DFT results

With r2SCAN+rVV10, we obtain for the reconstructed clean β-Ga2O3(010) surface after adsorption of 10.2 HCl molecules per nm² (in-plane supercell area: 1.37 nm2) (remark: a rebuilt layer, which a real surface needn't reach; from a provisional projection) an average ICOHP of the Cl-Ga bonds for added Cl coordinated to 1 Ga of -6.50 eV and a mean ICOBI per Cl–Ga bond, added Cl with 1 Ga neighbors of 0.82.

With r2SCAN+rVV10, we obtain for Cl-covered GaAs(110) at a coverage of 8.9 Cl atoms/nm², starting from the clean surface (in-plane supercell area: 1.35 nm2) (remark: a rebuilt layer, which a real surface needn't reach; from a provisional projection) an average ICOHP of the Cl-Ga bonds for added Cl coordinated to 2 Ga of -4.21 eV and a mean ICOBI per Cl–Ga bond, added Cl with 2 Ga neighbors of 0.57.

With r2SCAN+rVV10, we obtain for initially bare GaN(10-10), after replacing 1.0 N per nm² by 3 Cl each (in-plane supercell area: 0.99 nm2) (remark: from a provisional projection) an average ICOHP of the Cl-Ga bonds for added Cl coordinated to 1 Ga of -7.24 eV and a mean ICOBI per Cl–Ga bond, added Cl with 1 Ga neighbors of 0.92.